orthorhombic Bi₄CaO₁₅Ti₄ by r2SCAN shifted to the HSE06 gap → long-wavelength refractive index 2.33, high-frequency relative permittivity 5.45, real refractive index (589 nm) 2.42, Δn (long-wavelength limit) 0.057, birefringence at a wavelength of 589 nm 0.067, Abbe number 23
BaSr2S3 in P-3m1 by r2SCAN+rVV10 → Ba 5p PDOS per atom integrated over occupied states 6.0, DOS-weighted average of E − E_VBM over occupied Ba 5p states -11.57 eV, S 3p PDOS per atom integrated over occupied states 5.5, DOS-weighted average of E − E_VBM over occupied S 3p states -0.98 eV
AsCuO₄Tl in No. 15 by DFT-r2SCAN → total magnetic moment per atom 0.0 Bohr magnetons per atom
AsPdSc in No. 11 by DFT-r2SCAN → Sc 3d PDOS per atom integrated over occupied states 1.9, occupied Sc 3d band center relative to the Fermi level -2.76 eV, Pd 4d PDOS per atom integrated over occupied states 9.2, occupied Pd 4d band center relative to the Fermi level -3.68 eV, As 4s PDOS per atom integrated over occupied states 1.6, occupied As 4s band center relative to the Fermi level -12.20 eV